DFT results

Ti2Al(110) slab (space group #140) / r²SCAN / work function 2.75 eV
Sc2SbSe(101) slab (space group #59) / r2SCAN+rVV10 / work function 4.27 eV